When a neutral Ca monovacancy (V_Ca) in tetragonal CuCa2N2 (space group #139) (25-atom cell, from the pure elements) is calculated with r²SCAN, the ΔEf is 5.91 eV. When a Ge substitutional on Ga (Ge_Ga) in hexagonal AlGaLa (space group #194) (1 in 8) is calculated with PBEsol, the energy of substitution is -0.53 eV. When a neutral P interstitial in CaPt3P (space group I4mm) (25-atom cell) is calculated with r2SCAN+SOC, the density of states within about 0.4 eV of the Fermi energy is 0.422 states/eV per atom. When the (11-20) surface of RuCoCu2Al6 (space group P3m1) (6.1 Å film) is calculated with r²SCAN, the average distance from each atom to its closest neighbor is 2.429 Å, the extent of the slab's atomic coordinates along the surface normal is 4.214 Å and the minimum atomic pair distance r_min is 2.312 Å. When a Se substitutional on Te (Se_Te) (12-fold site) in keithconnite (Pd20Te7) (1 in 14) is calculated with MACE-MPA-0 (machine-learned potential), the energy of substitution is 0.76 eV. We ran LDA on a 2D sheet of monoclinic Sn3TiS8 (space group #10) (2 layers) and found that its conduction band minimum below the vacuum level is 6.26 eV. When Zr2Ru3NiSi2Ge (space group Amm2) is calculated with PET-OMat-S (machine-learned potential), the average volume per atom is 15.3 Å^3/atom. When a neutral Bi vacancy in Ga2PBi (space group I-42d) (32-atom cell, from the pure elements) is calculated with PBEsol, the ΔEf is 2.28 eV. We ran r²SCAN on a neutral Zn monovacancy (V_Zn) (site 1 of 4) in trigonal ordered Mg0.375Cd0.125Zn0.5O (space group #156) (48-atom cell) (remark: doubtful: the moment doesn't fit the electron count, so bands are partly filled on this k-mesh) and found that its total magnetic moment per cell is 1.838 Bohr magnetons and its largest atomic spin magnetic moment is 0.352 Bohr magnetons. We ran SevenNet-0 (machine-learned potential) on the (100) surface of Zr3GaO (space group Cmcm) (6.9 Å film) and found that its γ_surf is 1.33 J/m². When a vanadium substitutional on W in tetragonal Cu2Pd3W (space group #123) (1 in 4) is calculated with r²SCAN, the energy of substitution is -0.52 eV. When tetragonal GaScY (space group #129) is calculated with HSEsol, the density of states within about 0.2 eV of the Fermi energy is 0.775 states/eV per atom. We ran optB88-vdW on a (100)-oriented slab of GaAuNi2 (about 9 Å thick (on the ordered crystal's own axes)) and found that its density of states within about 0.2 eV of the Fermi energy is 0.591 states/eV per atom. When orthorhombic ordered InP0.2As0.6Sb0.2 (100) (space group #44) (8.7 Å film) is calculated with TM, the calculated band gap Eg is 0.82 eV. When a neutral Pt monovacancy (V_Pt) in tetragonal Zn2PtCo (space group #123) (32-atom cell) is calculated with r2SCAN+rVV10, the density of states within about 0.4 eV of the Fermi energy is 0.295 states/eV per atom, the spin polarization near the Fermi level is -12.75 %, the total magnetic moment per cell is 12.05 Bohr magnetons and the largest atomic spin magnetic moment is 1.700 Bohr magnetons. We ran SevenNet-0 (machine-learned potential) on tetragonal Cr2La2CSi2 (100) (space group #139) (6.0 Å film) and found that its γ_surf is 0.94 J/m².